Simulation summary

amorphous Ga-Zn oxide (Ga:Zn = 2:1), O atom (bonded to 3 Ga; 2.94 Å from the defect) at interstitial H (charge -1; as a hydroxyl; nearest metals Ga at 2.4 Å, Ga at 2.6 Å, Ga at 2.9 Å, Zn at 3.0 Å and Ga at 3.1 Å) / r2SCAN (remark: such values missed their lab check; a learned potential made the glass; metals trap two of the electrons) / ¹⁷O quadrupolar coupling constant C_Q 5.68 MHz / asymmetry parameter η of the electric field gradient tensor 0.43
amorphous In-Zn oxide (In:Zn = 1:2), O atom (bonded to 2 In and 2 Zn; 3.32 Å from the defect) at an O vacancy (charge +2; the missing O was bonded to 1 In and 3 Zn; nearest metals Zn at 2.3 Å, In at 2.4 Å, Zn at 2.8 Å, Zn at 2.9 Å and Zn at 3.0 Å) / LAK on r²SCAN geometries (remark: such values missed their lab check; a learned potential made the glass) / ¹⁷O quadrupolar coupling constant C_Q 1.41 MHz
O-covered Ru(10-10) (1.1 O atoms per nm² on the terrace), etch step *RuO2 + *O → RuO3(g) (the Ru is an adatom, and takes O from the terrace), simulation cell with a 0.92 nm² cross-section parallel to the surface / RPBE//r²SCAN+rVV10 (remark: not checked against measurements; a higher saddle may lie on the way; its electronic state is in doubt; r2SCAN+rVV10's magnetism here may be an artefact; the saddle may be that of another motion) / kinetic barrier 0.57 eV / reverse barrier from the adsorbed products 0.01 eV / highest overall barrier between any state and a later state, with the desorption step counted 5.40 eV
o-HfO2 (Pca21, no. 29), Sr substitutional on Hf adjacent to a N substitutional on O (Sr_Hf–N_O), lowest-energy configuration for each charge state / HSE06 (remark: the supercell may bias an open shell's anisotropy; its two charges lie on unlike sites or axes; not checked against measurements) / defect level E(+1/0) − Ev, hydrostatic strain with ΔV/V₀ = -1.5% 1.833 eV / defect level E(+1/0) − Ev, hydrostatic strain with ΔV/V₀ = +1.5% 1.915 eV / ε(+1/0) − E_VBM at -2% biaxial (001) strain 1.549 eV / ε(+1/0) − E_VBM at +2% biaxial (001) strain 2.206 eV / CTL (+1/0) referenced to the valence band edge at -1% strain, uniaxial loading along [100] 1.908 eV / CTL (+1/0) referenced to the valence band edge at +1% strain, uniaxial loading along [100] 1.840 eV